Calculated properties

MgPdAg4Au2 in Fmmm
functional: PET-OMat-S (machine-learned potential)
enthalpy of mixing ΔH_mix from the I4/mmm end members MgPdAu6 and MgPdAg6: -3.698 meV atom⁻¹